First-principles data

MVS run on tetragonal Ge₃C₂ in #119 finished: density of states within about 0.4 eV of the Fermi level = 0.060 states/eV per atom